- Si3GeO8 (Immm): GGA-PBE (remark: doubtful: it includes the strain energy of another functional's geometry) ΔE_mix vs. P42/mnm GeO2 and P42/mnm SiO2 18.70 meV per atom